Within r²SCAN+rVV10, RuMo2Te4 (P-1) (no spin) is found to have a calculated band gap of 0.1 eV.

Within r²SCAN, MnAu (Pmn21) is found to have a volume of 16 Å^3/atom.

BaFeON (P3₁, #144) was studied in r²SCAN+rVV10, where its net magnetic moment μ equals 0.0 Bohr magnetons per atom.

Within r²SCAN, Ba₃Ca₃InBi₂ (P6̄2m, #189) is found to have a net magnetic moment μ of 0.1 Bohr magnetons per atom.

Sb₂O₅ (Fdd2, #43) was studied in r²SCAN, where its calculated lowest direct bandgap equals 1.90 eV.

Within r²SCAN, TlHfF₅ (Cmcm, #63) is found to have a calculated band gap of 4.6 eV.

Within HSE, KBaYF₆ (P6̄, #174) is found to have a calculated band gap of 8.9 eV.

VRuP₂ (P3̄m1, #164) (NSP calculation) was studied in r²SCAN, where its formation energy from the elements equals -0.6 eV per atom.

Within GGA-PBEsol, Li₁₇Mg₁₂ (I4̄3m, #217) is found to have a calculated density of 1.14 g/cm3 and a N(EF) of 0.46 per eV per atom.

Mn₂Se₃ (R3̄c, #167) (double counting: following, kelvin: 600) was studied in PBEsol+DMFT at 600 K, where its proportion of states on the magnetic ions at that gap's poorer edge equals 0.0 %.

KAl₂F₇ (P4/mbm, #127) was studied in r²SCAN, where its calculated band gap equals 8.4 eV.

CsBa₂IO₆ (P4/nmm, #129) was studied in GGA-PBE, where its volume equals 18 Å^3/atom.

HfSiPS₂ (P3̄m1, #164) was studied in r²SCAN+rVV10, where its volume equals 21 Å^3/atom.

Br2·H2O (C2/c) was studied in r²SCAN+rVV10, where its net magnetic moment μ equals 0.0 Bohr magnetons per atom.

Within r²SCAN, WO(PO₄) (Pnma, #62) (remark: the magnetic order is undecided) is found to have a maximum local magnetic moment of 0.43 μB, a magnetic polarization J of 0.12 T, an absolute DOS spin polarization at EF of 97 % and an energy by which FM order is favored over the best competing order of 3 meV per magnetic atom.

FeNiSi₂ (P2₁, #4) was studied in r²SCAN, where its volume equals 11 Å^3/atom.

ScGaCl₂F₄ (P1, #1) (NSP calculation) was studied in r²SCAN+U, where its shear modulus equals 18.3 GPa and its Young's modulus equals 48.9 GPa.

Na₂CoSe₂ (Ibam, #72) was studied in r²SCAN, where its calculated lowest direct bandgap equals 1.46 eV.

Within r²SCAN+rVV10, Tl₂SiO₃ (C2/m, #12) is found to have a calculated density of 7.63 g/cm3, a decomposition energy ΔEd (compound minus competing phases) of 114 meV/atom and a cohesive energy of the solid of 4.85 eV per atom.

Within r²SCAN, Zr2V3Si4 (P21/c) is found to have a formation energy from the elements of -0.8 eV per atom.

Within GGA-PBE, Ba₃CdS₄ (I4̄3m, #217) is found to have a calculated lowest direct bandgap of 2.28 eV.

Experiment gives CoPt (phase not stated) a density of 15.7 g/cm³ (X-ray density). Within r²SCAN, L10 CoPt (P4/mmm, #123) is found to have a calculated density of 15.79 g/cm3, a decomposition energy ΔEd (compound minus competing phases) of 3 meV/atom, a cohesive energy of the solid of 5.34 eV per atom and a N(EF) of 0.70 per eV per atom.

Within r²SCAN, La₂IrAu (P2₁/m, #11) is found to have a decomposition energy ΔEd (compound minus competing phases) of -36 meV/atom and a N(EF) of 0.70 per eV per atom.

Within r²SCAN+rVV10, TlSnCl₂F (Imm2, #44) is found to have a volume of 25 Å^3/atom.

Within HSEsol, perovskite BaSnO₃ is found to have a net magnetic moment μ of 0.0 Bohr magnetons per atom.

LiMn₆ZnC₂ (Imm2, #44) was studied in r²SCAN, where its volume equals 13 Å^3/atom.

RhO(OH) (P2₁2₁2₁, #19) was studied in r²SCAN+rVV10, where its calculated lowest direct bandgap equals 1.41 eV.

Within r²SCAN, BaSrThO₄ (Cmc2₁, #36) is found to have a volume of 18 Å^3/atom.

Within GGA-PBE, BaCa₂FeTe₄Br (I4/mcm, #140) is found to have a calculated band gap of 0.4 eV.

LaAgAs₂ (P4/nmm, #129) was studied in GGA-PBEsol, where its volume equals 22 Å^3/atom.

Within r²SCAN, Hf₄Os₅Sn (R3̄m, #166) is found to have a shear modulus of 133 GPa and a Young's modulus of 337 GPa.

CdMn₄O₅ (I4̄, #82) was studied in r²SCAN+U, where its net magnetic moment μ equals 0.0 Bohr magnetons per atom.